First-principles data

* Pt2CoGa (P4/mmm): r2SCAN shear modulus μ 68 GPa, E-modulus 184 GPa
* Rb4Pb2Ti3O7 (P-1), spin polarization neglected: r2SCAN+rVV10 shear modulus μ 14.4 GPa, E-modulus 36.6 GPa
* Mg2Ni3O5 (C2/m): r2SCAN shear modulus μ 115 GPa, E-modulus 287 GPa
* LaNi2GaSi (I4mm): r2SCAN shear modulus μ 39 GPa, E-modulus 104 GPa
* Na3AgS2 (Ibam): PBE shear modulus μ 13.9 GPa, E-modulus 36 GPa
* La2Tb3Mg3 (Pn-3m): PBE shear modulus μ 15 GPa, E-modulus 40 GPa
* Zr3Bi (I-4): PBE shear modulus μ 36 GPa, E-modulus 97 GPa
* Er2Mg3 (I4/mmm), no spin: PBE shear modulus μ 24 GPa, E-modulus 62 GPa
* TlAgTe (P63/mmc): r2SCAN+rVV10 shear modulus μ 15.2 GPa, E-modulus 40 GPa
* Y2Co2ZnSi3 (Amm2): r2SCAN shear modulus μ 90 GPa, E-modulus 219 GPa
* V4Cr3Sn (Im-3m): PBE shear modulus μ 90 GPa, E-modulus 235 GPa
* VNi5Be2 (P4/mmm): r2SCAN shear modulus μ 109 GPa, E-modulus 279 GPa
* ReOs3B (P63mc): r2SCAN shear modulus μ 236 GPa, E-modulus 592 GPa
* Mg2CdSb2 (P3m1): r2SCAN+rVV10 shear modulus μ 20 GPa, E-modulus 53 GPa
* MgNbVB6 (P-6m2): r2SCAN shear modulus μ 228 GPa, E-modulus 522 GPa
* matlockite-type BaIF (P4/nmm): r2SCAN+rVV10 shear modulus μ 18 GPa, E-modulus 47 GPa
* TlPbF3 (R3c): r2SCAN+rVV10 shear modulus μ 5 GPa, E-modulus 13 GPa
* CsRb2GaO3 (C2/m): r2SCAN+rVV10 shear modulus μ 17 GPa, E-modulus 45 GPa
* TlLaF6 (P21/m): r2SCAN shear modulus μ 31 GPa, E-modulus 82 GPa
* Ta2BAs (P63/mmc): PBE shear modulus μ 132.8 GPa, E-modulus 327 GPa
* W7Al2 (P-3m1): r2SCAN shear modulus μ 101 GPa, E-modulus 268 GPa
* MgAu3 (I4/mmm): PBE shear modulus μ 32 GPa, E-modulus 87 GPa
* Sr2LaCu6 (P6/mmm): r2SCAN shear modulus μ 19.9 GPa, E-modulus 53.6 GPa
* Bi2Hg2Te3 (P-3m1): r2SCAN+rVV10 shear modulus μ 10 GPa, E-modulus 27 GPa
* YMg2Pd3 (P-3m1): r2SCAN shear modulus μ 25 GPa, E-modulus 70 GPa
* sodium manganese dioxide (Pnma): r2SCAN+U shear modulus μ 47.5 GPa, E-modulus 119 GPa
* Ta3Co2PtSn3 (Imm2): r2SCAN shear modulus μ 79 GPa, E-modulus 207 GPa
* gadolinium monosilicide (Pnma): PBE shear modulus μ 60 GPa, E-modulus 146 GPa
* Hg3Au2S4 (P-42c): r2SCAN+rVV10 shear modulus μ 9 GPa, E-modulus 26 GPa
* thorium nitride fluoride (F-43m): r2SCAN shear modulus μ 74 GPa, E-modulus 194 GPa
* Pb2ThO4 (I4/mmm): r2SCAN+rVV10 shear modulus μ 36 GPa, E-modulus 88 GPa
* NiAlCrO4 (P4122): r2SCAN+U shear modulus μ 103 GPa, E-modulus 268 GPa